Computed values

amorphous SiO2 with 4.1 OH/nm², reaction Ru(PhEt)(Et-chd) → Ru(PhEt)* + Et-chd (Ru(PhEt)(Et-chd) = (1-ethyl-1,4-cyclohexadiene)(ethylbenzene)ruthenium) at a full inhibitor layer of bis(dimethylamino)dimethylsilane (bound by SiMe2(NMe2)2 + H* → SiC4H12N* + C2H7N; 2.1 per nm²), less one molecule per cell,, 10 Pa gas pressure, 1.45 nm² cell by transition-state theory on rev-vdW-DF2//r2SCAN+rVV10 (remark: not checked against measurements; from a constrained structure, not a true saddle; one patch of a glass that a learned potential made; the constraint may raise the top; the products lie above the transition state; the reference layer relaxed to a lower form; the slab has a lower form; with estimated vibrations) => log10 of the rate constant from the adsorbed state in s⁻¹ at 250 °C -18.8